Calculated properties

| formula | system | method | remark | core-level C 1s binding-energy shift (relative to C bonded to N and 3 C in gaseous SiH2(NHtBu)2) [eV] |
|---|---|---|---|---|
| a-SiO$_{2}$ functionalized with OH at 4.1 groups/nm² | C atom (in a molecule with no bond to the surface; bonded to N and 3 C; one of 2 alike) of intact adsorbed SiH2(NHtBu)2, at a coverage of 0.69/nm² | HSE06 ΔSCF on r²SCAN+rVV10 geometries | not checked against measurements; one small patch, and a learned potential made the glass; the surface is metastable, as it has a lower form | -0.34 |